transition-state theory on HSE06-D3(BJ)//r²SCAN+rVV10 gives the reaction O-H* + Hf(NMe2)4 → O-Hf(NMe2)3* + HNMe2 (Hf(NMe2)4 = tetrakis(dimethylamido)hafnium) at a full inhibitor layer of tris(dimethylamino)(methyl)silane (bound by SiMe(NMe2)3 + H* → SiC5H15N2* + C2H7N; 1.4 per nm²), less one molecule per cell, on amorphous SiO2 with 4.1 OH per nm² (1.45 nm² cell, gas at 10 Pa) (remark: not checked against measurements; an upper limit; one patch of a glass that a learned potential made; other bonds change too; the slab has a lower form; with estimated vibrations) an E$_{A}$ (Arrhenius) for volatile product desorption at 250 °C of 0.55 eV and a log10[k$_{des}$(product) (s⁻¹)] at 250 °C of 11.5.